Calculated properties

Q: What does DFT-LDA give for FeAsTe [P21/c] (-2% uniaxial strain along [010])?
A: The total energy per atom referenced to zero strain is 6.968 meV/atom and the tension-positive uniaxial stress is -6.528 GPa.

Q: What does GGA-PBEsol give for In5Br3I2 [C2/m]?
A: The formation enthalpy is -0.6 eV atom⁻¹.

Task: estimate the r2SCAN meta-GGA result for Cd3MgSe3Te [P3m1].
Answer: orientationally averaged effective hole mass (harmonic average) 0.332 m_0

Task: estimate the HSE12s result for Al3Cu2La [P6/mmm].
Answer: minimum optical phonon frequency ω_min at the Γ point (imaginary modes negative) 114.1 cm⁻¹

Q: What does MACE-MPA-0 (machine-learned potential) give for Hg4S2SeTe [Cm]?
A: The bulk modulus B is 40 GPa.

Task: estimate the PET-OMat-S (machine-learned potential) result for As3Ga4InSb2 [R3m].
Answer: minimum optical phonon frequency ω_min at the Γ point (imaginary modes negative) 31.47 cm⁻¹, κl,avg (300 K) 5.471 W m⁻¹ K⁻¹, 300 K lattice thermal conductivity (LTC) transverse to the c axis 6.606 W m⁻¹ K⁻¹ and average lattice thermal conductivity of the isotopically pure crystal at 300 K 5.528 W m⁻¹ K⁻¹

Task: estimate the r2SCAN+D3(BJ) result for 1T-NbTe2 [P-3m1].
Answer: D(E) averaged from about 0.2 eV below to about 0.2 eV above EF 0.633 states/eV per atom and average vF 4.525 10⁵ m/s

Q: What does r2SCAN+D3(BJ) give for r-BS (remark: doubtful: the cell may not be fully relaxed)?
A: The volume per atom is 14 Å³/atom.

Task: estimate the r2SCAN+rVV10 result for FrAlS2 [C2/c].
Answer: formation enthalpy -1.6 eV atom⁻¹

Task: estimate the DFT-LDA result for orthorhombic CuGeO3 [Pmma] (+1% biaxial strain in the (001) plane) (remark: not the ground state).
Answer: largest atomic spin magnetic moment 0.000 μ_B

Task: estimate the PBEsol on HSE06 bands with spin–orbit coupling result for CaSn2Te3 [P-3m1].
Answer: μn (directional avg., T = 300 K) 269.0 cm²/Vs, basal-plane electron mobility at 300 K 343.7 cm²/Vs, mobility of electrons parallel to the c axis at T = 300 K 119.6 cm²/Vs, direction-averaged hole drift mobility at 300 K 418.1 cm²/Vs, basal-plane hole mobility at 300 K 502.1 cm²/Vs and hole mobility along the c axis at 300 K 250.3 cm²/Vs

Q: What does HSE06 hybrid DFT give for CdMgSe2Te2Zn2 [Pm]?
A: The volume per atom is 28 Å³/atom.

Task: estimate the GGA-PBEsol result for HfMg [P4/nmm].
Answer: D(E) averaged from about 0.2 eV below to about 0.2 eV above EF 0.517 states/eV per atom, average vF 4.318 10⁵ m/s, directionally averaged bare plasma frequency 3.982 eV, free-carrier plasma energy in the ab plane 4.400 eV, unscreened plasma frequency along c 2.974 eV and direction-averaged ρλ 18.80 10⁻¹⁶ Ω m²

Q: What does DFT-LDA give for RuTi5 [Cmmm]?
A: The D(E) averaged from about 0.2 eV below to about 0.2 eV above EF is 1.286 states/eV per atom.

Task: estimate the r2SCAN meta-GGA result for In4PTe3 [Pm-3m] (remark: doubtful: the cell and its end members may not have kept one structure).
Answer: ΔE_mix vs. Fm-3m InTe and Fm-3m InP 87.85 meV/atom

Q: What does HSE06 hybrid DFT give for K3Lu3Se4S2 [C2/m]?
A: The Γ-point frequency of the computational cell's topmost phonon branch is 246.4 cm⁻¹ and the ΔE_mix vs. P-3m1 KLuSe2 and P-3m1 KLuS2 is 4.374 meV/atom.